DFT results

Compound & Case & Theory & Remark & Rh 3d5/2 binding energy (referenced to the Fermi level, calibrated to one measured line) [eV] & Rh 3d5/2 chemical shift referenced to the substrate's own Rh 3d5/2 line [eV] & Rh 3d5/2 BE shift from the substrate line (initial-state part only) [eV] & Final-state contribution to the Rh 3d5/2 core-level shift relative to the substrate peak [eV] \\
\hline
bare (111)-oriented rhodium surface & surface Rh atom (bonded to H and 9 Rh; level with the adsorbate-free surface's top heavy atom; one of 4 alike) beside reacted SiH2(NMe2)2 (split into C4H12N2Si (on Rh) and 2 × H (on Rh)), coverage = 1.01/nm2 & r²SCAN ΔSCF on r²SCAN+rVV10 geometries & its lab check passed, but had no case like this; other products may be lower & 306.81 & -0.41 & -0.46 & 0.05 \\